Simulation summary

tetragonal SrCuO2, (001) biaxial strain, ε = -0.8%; r²SCAN; mean density of states in a window of roughly ±0.2 eV centred on EF 0.169 states/eV per atom; average Fermi velocity 7.056 10⁵ m/s; energy relative to the unstrained structure 1.979 meV/atom; mean in-plane stress σ∥ (positive = tensile) -3.066 GPa
dhcp Pd, -1.6% axial strain in the [11-20] direction; GFN1-xTB (tight binding); lowest optical phonon frequency at Γ (imaginary shown as negative) 38.04 1/cm
Cs2LiAlCl6 (Fm-3m), at 1.5 GPa; WC; cell volume per atom 23.7 Å³/atom
MgAgCu2 (P4/mmm); GGA-PBEsol; cell volume per atom 14.2 Å³/atom
Cs2AlF5 (P4/mmm); MS0; me* 0.67 m_e
CsRbLi4AsP (Pmm2); rVV10+SOC (remark: doubtful); hole conductivity effective mass (directional harmonic mean) 0.430 m_e
Ir4S3OCl4 (P3m1); BEEF-vdW (remark: doubtful: it relaxed to a cell whose proportions differ from the given one's by over 8%); computed band gap 1.28 eV
SrCaNi2Zn (Imm2); GGA-PBEsol; E_f -0.15 eV/atom
Ag3Al (P-6m2); GAM; cell volume per atom 17.9 Å³/atom
ordered Na0.5Li0.5O (P63/mmc); GGA-PBEsol; hole conductivity effective mass (directional harmonic mean) 1.411 m_e; polycrystalline shear modulus in the Voigt-Reuss-Hill approximation 40.59 GPa; Hill Young's modulus EH 100.4 GPa; elastic modulus C11 127.3 GPa; elastic modulus C12 38.29 GPa
Hf2PdCu (P4/mmm); LAK (remark: doubtful: it includes the strain energy of another functional's geometry); E_f -0.26 eV/atom
SrPbAlNbO6 (F-43m); r²SCAN; mean phonon thermal conductivity κph at a temperature of 300 K 4.256 W/mK; directionally averaged lattice thermal conductivity at room temperature without isotope scattering 4.261 W/mK
ordered CdS0.25Se0.75 (Pm), (001) biaxial strain, ε = -1.6%; r²SCAN (remark: without LO-TO splitting); top zone-centre optical mode 267 1/cm
Ni3Si (Pm-3m); r²SCAN (remark: without LO-TO splitting); top zone-centre optical mode 338 1/cm
ZnIn4P4Se (R3m); MACE-MPA-0 (machine-learned potential); bulk modulus B0 64 GPa
chalcopyrite CdSnP2, [110], [001] shear strain component = +3%; r²SCAN; energy relative to the unstrained structure 3.085 meV/atom; shear stress τ 1.290 GPa